DFT results

PBE run on Sn4ZnMgCd2O12 in R3, No. 146 (remark: doubtful: the cell and its end members may not have kept one structure) finished: mixing enthalpy with respect to R3 CdZnSn2O6 and R3 CdMgSn2O6 = 0.627 meV atom⁻¹